LDA predicts that a slab model of the (0001) surface of V-Ru compound V$_{2}$Ru (film thickness ~13 Å, {111}-oriented with respect to the parent cubic axes, Nb in place of the outermost V) has an average DOS within approximately ±0.2 eV of the Fermi level of 0.842 states/eV per atom.
HSE06 gives the (001) facet of orthorhombic lanthanum oxide LaO$_{3}$ (Cmcm) (film 10.4 angstroms in thickness) (remark: doubtful: the cell's symmetry or starting geometry may have kept it from a lower structure) an average DOS within approximately ±0.2 eV of the Fermi level of 0.403 states/eV per atom.
HSE06 predicts that the (11-20) facet of rhombohedral Fe-Co compound FeCo$_{3}$ (R-3m) (film 6.2 angstroms in thickness) has an average DOS within approximately ±0.2 eV of the Fermi level of 0.194 states/eV per atom, a spin polarization near the Fermi level of 15.14 % and a largest atomic spin magnetic moment of 3.362 μ_B.
BEEF-vdW predicts that the (110) surface of La5AgIn4 (P4/mmm) (7.8 Å film) has an average DOS within approximately ±0.2 eV of the Fermi level of 1.446 states/eV per atom.
HSE12s gives the (11-20) surface of PdNi2InSb (P3m1) (4.2 Å film) (remark: doubtful) an average DOS within approximately ±0.2 eV of the Fermi level of 0.555 states/eV per atom.
GGA-PBEsol predicts that the (10-10) facet of trigonal Ti-Nb-Ru compound TiNb$_{2}$Ru$_{3}$ (P-3m1) (film 11.4 angstroms in thickness) has an average DOS within approximately ±0.2 eV of the Fermi level of 0.829 states/eV per atom.
GGA-PBEsol gives the (10-10) surface of Pt5Ni (P-62m) (8.1 Å film) an average DOS within approximately ±0.2 eV of the Fermi level of 1.835 states/eV per atom, a spin polarization near the Fermi level of -15.06 % and a largest atomic spin magnetic moment of 0.792 μ_B.
BLYP gives the (001) facet of monoclinic Mg-Pd-Ag compound MgPd$_{2}$Ag$_{6}$ (C2/m) (film 6.0 angstroms in thickness) an average DOS within approximately ±0.2 eV of the Fermi level of 0.322 states/eV per atom.
GGA-PBEsol predicts that the (10-10) facet of trigonal Rh-Co-Pt compound RhCo$_{3}$Pt$_{2}$ (P-3m1) (film 9.2 angstroms in thickness) has an average DOS within approximately ±0.2 eV of the Fermi level of 1.194 states/eV per atom, a spin polarization near the Fermi level of -54.30 % and a largest atomic spin magnetic moment of 2.040 μ_B.
HSEsol predicts that Ni2As (Fm-3m) has an average DOS within approximately ±0.2 eV of the Fermi level of 0.594 states/eV per atom and an average Fermi velocity of 6.468 10⁵ m/s.
r²SCAN predicts that the (001) facet of tetragonal yttrium copper phosphide YCu$_{4}$P$_{2}$ (P4$_{2}$/mnm) (film 9.4 angstroms in thickness) has an average DOS within approximately ±0.2 eV of the Fermi level of 0.337 states/eV per atom.
r²SCAN predicts that a (001) film of NbGe (about 10 Å thick, with Ta for the outermost Nb) has an average DOS within approximately ±0.2 eV of the Fermi level of 0.403 states/eV per atom.